DFT results

r2SCAN+rVV10 gives Mg-Si co-doped wurtzite GaN with 8.33% Mg and 8.33% Si on the cation sites ((0001) film, -2% biaxial strain, one Ga₄₀Mg₄Si₄N₄₈ SQS) an average effective coordination number of Ga of 3.9, a mean bond distance of Ga to its bonded neighbours of 1.921 Å, an average effective coordination number of Mg of 4.0, a mean bond distance of Mg to its bonded neighbours of 2.004 Å, an average effective coordination number of Si of 4.0 and a mean bond distance of Si to its bonded neighbours of 1.769 Å.
a collision-limit estimate on r2SCAN-D4//PBE0-D3(BJ) gives the gas-phase reaction ZnMe(dmae) → ZnMe + dmae (dmae: 2-dimethylaminoethoxo) (remark: not checked against measurements) a log10 k_∞ (s⁻¹), upper bound, 200 °C of -21.7, a log10 k_∞ (s⁻¹), upper bound, 300 °C of -14.5 and a log10 k_∞ (s⁻¹), upper bound, 400 °C of -9.5.
PBE0-D3(BJ)//ωB97M-V gives the gas-phase reaction Ru(acac)3 → Ru(acac)2(CH3) + CH3C(O)CHCO (acac: acetylacetonate) (remark: the same calculation in ωB97M-V missed its lab check on main-group barriers; a bond opens before this saddle, over an unknown barrier) an activation enthalpy of an individual reaction step at 298 K of 235.8 kJ/mol.
RPBE//r2SCAN+rVV10 predicts that the reaction MoCp2H2 → C10H11Mo* + H* (by C-H scission; MoCp2H2 = bis(cyclopentadienyl)dihydridomolybdenum) on clean Pt(111) surface (lateral cell area: 1.07 nm²) (remark: r2SCAN+rVV10 missed its lab check on barriers; its electronic state is in doubt) has an E_TS relative to the separated reactants of -0.14 eV.
detailed balance with unit sticking on r2SCAN+rVV10//rev-vdW-DF2 gives CH₃CH₂OH/Cu(111) (remark: the same calculation in rev-vdW-DF2 missed its lab check on binding energies) a log10 of the desorption rate constant in s⁻¹ at 200 °C of 9.4, a log10 of the desorption rate constant in s⁻¹ at 300 °C of 10.5 and a log10 of the desorption rate constant in s⁻¹ at 400 °C of 11.2.
RPBE//rev-vdW-DF2 predicts that the reaction Si2* → 2 Si* on Si-terminated CoSi2(111) (remark: not checked against measurements) has a reaction energy E_rxn, non-interacting separate adsorbates of -0.49 eV.
HSE06 on r2SCAN+rVV10 geometries gives a free-standing (001) film of 4 cation layers cut from tetragonal (P42/nmc) ZrO2 (indexed on a 3.6 × 3.6 × 5.2 Å cell, with 2 H2O taken up on each face per 26 Å² cell) (remark: not checked against measurements; the film left that phase as it relaxed, and what it became depends on the search; sensitive to the arrangement of H) a vacuum-level difference ΔE_vac between the two sides (absolute value) of 0.01 eV.
HSE06 on r2SCAN geometries gives an O atom (bonded to 2 In and 1 Ga at 1.84 to 2.13 Å) in underdense amorphous InGaZnO₄ of density 4.75 g/cm³ (defect-free, melt-quenched sample 4) (remark: such values missed their lab check; a learned potential made the glass) a C_Q(¹⁷O) of 4.77 MHz.